Crystal	Space group	System	Method	Remark	Result
Zr2MnCu	P4/mmm	-	GGA-PBEsol	-	calculated Eg 0.0 eV
HfTa₄C₂N₂	C2/m, #12	-	vdW-DF-cx	-	DOS near EF (about ±0.4 eV) 0.379 states/eV per atom
ordered Hf₀.₅Zr₀.₅N	Pmmn, #59	Nb dopant on a Hf site (NbHf), 1 in 8	PET-OMAD-S (machine-learned potential)	-	energy of substitution 1.1 eV
GdBiO₃	Cm, #8	-	HSE	-	enthalpy of formation -2.3 eV/atom
NaAgIn₂Te₄	I4̄2m, #121	Sn dopant on an In site (SnIn), 1 in 10	r2SCAN+rVV10	doubtful: the k-mesh, or the interpolation on it, may be too coarse	M_tot per cell 0.250 μB; max. atomic spin moment ms 0.037 μB
ZnTaNbN4	Imma	-	GGA-PBEsol	doubtful: the cell and its end members may not have kept one structure	excess enthalpy over a mechanical mixture of Fd3̄m ZnTa₂N₄ and Fd3̄m ZnNb₂N₄ 0.840 meV atom⁻¹
NbPtCu	P6̄m2, #187	-	r²SCAN	-	cell volume per atom 15 Å3/atom
LaAu₅	P6/mmm, #191	Ba dopant on a La site (BaLa), 1 in 6	GGA-PBEsol	-	energy of substitution 0.2 eV
Pt₃Al	I4/mcm, #140	Ge dopant on a Pt site (GePt) (site 1 of 2), 1 in 24	GGA-PBEsol	-	DOS near EF (about ±0.4 eV) 0.448 states/eV per atom
TaNiGa	I4mm, #107	-	PET-OMat-S (machine-learned potential)	-	bulk modulus 177 GPa
BaGaTaO₅	C2/c, #15	-	HSE	-	unit cell dimension a 7.115 Å; lattice constant b 9.447 Å; lattice parameter c 7.569 Å; crystal density 6.711 g/cc; mean nearest-neighbor separation 1.978 Å; angle β between the conventional lattice vectors a and c 114.4 °
Ag3AsS4	Pmn21	Ga substituting for As, 1 in 4	PET-OMat-S (machine-learned potential)	-	energy of substitution -0.7 eV
ScCu₈Sn₃	P3m1, #156	-	GGA-PBEsol	-	DOS near EF (about ±0.4 eV) 0.371 states/eV per atom
Ba₈Mg	I4/mmm, #139	-	GGA-PBEsol	-	DOS near EF (about ±0.4 eV) 1.418 states/eV per atom
(112̄0) TaSnSe₂ surface	P6̄m2, #187	10.2 Å film	MACE-MPA-0 (machine-learned potential)	-	surface energy σ 0.7 J m-2
Pd₂AgCu₉Sn₄	Pm, #6	Zn dopant on a Cu site (ZnCu) (site 3 of 9), 1 in 18	GGA-PBEsol	-	DOS near EF (about ±0.4 eV) 0.291 states/eV per atom
Co₅Ni₂Al₅	C2, #5	neutral Co-site vacancy (VCo) (next to 2 Al, 8 Co and 2 Ni), 36-atom cell, from the pure elements	GGA-PBEsol	-	formation enthalpy 1.6 eV
Sc2Ir6B	Fm-3m	-	PET-OMAD-S (machine-learned potential)	-	bulk modulus 250 GPa
Pd₆Ge₂As	P31m, #157	Si dopant on a Ge site (SiGe), 1 in 12	r²SCAN	-	energy of substitution -0.4 eV
ZrCrGe	P6̄2m, #189	-	r²SCAN	-	net spin moment 0.6 Bohr magnetons per atom
Nb₂Pd	Fmmm, #69	-	r2SCAN+SOC	-	DOS near EF (about ±0.4 eV) 0.721 states/eV per atom
Mg₁₂B₂₃C	R32, #155	far pair	LDA	-	DOS near EF (about ±0.4 eV) 0.216 states/eV per atom
MnRh₂In	Fm3̄m, #225	-	GGA-PBEsol	not the ground state	DOS near EF (about ±0.4 eV) 0.702 states/eV per atom; spin polarization around the Fermi energy 63.03 %; max. atomic spin moment ms 3.634 μB
SnSb₁₁	P3m1, #156	neutral Sn-site vacancy (VSn), 48-atom cell, Sb-rich	GGA-PBEsol	-	formation enthalpy 1.4 eV